Calculated properties

AM05 gives B substituting for C in HfTiC2 (R-3m) (1 in 14) a density of states within about 0.4 eV of the Fermi energy of 0.181 states/eV per atom.
PBE predicts that the (001) surface of MnVO4 (P21/c) (7.3 Å film) has a surface energy per unit area of 0.9 J/m^2.